LaAl2 in P6/mmm, (11-22) surface by r2SCAN meta-GGA → work function 3.31 eV
SrNi3B in Imma, (011) surface, no spin by r2SCAN+rVV10 → surface energy 1.34 J/m2